First-principles data

HfPtSi (#216); PET-MAD-S 1.6 (machine-learned potential); min. optical phonon freq. at Γ (imag. as negative): 183.4 cm-1
PbGe7 (#156); PET-MAD-S 1.6 (machine-learned potential); min. optical phonon freq. at Γ (imag. as negative): 33.93 cm-1
Ba2ZrPbO6 (P4/mmm); GGA-PBEsol; min. optical phonon freq. at Γ (imag. as negative): 69.00 cm-1
β-Ge3N4, +0.8% uniaxial strain along [0001]; GGA-PBE; min. optical phonon freq. at Γ (imag. as negative): 104.9 cm-1; average ε_∞: 5.290